First-principles data

quartz (SiO2) (P3_221, trigonal), S on the O site complexed with Na in an interstitial position, defect charge 0, electron spin 1/2, point symmetry ~C1; PBEsol on HSE06 geometries; spin population summed over all Na atoms: 0.00 electrons; spin population summed over all O atoms: 0.36 electrons; spin population summed over all S atoms: 0.03 electrons; spin population summed over all Si atoms: 0.60 electrons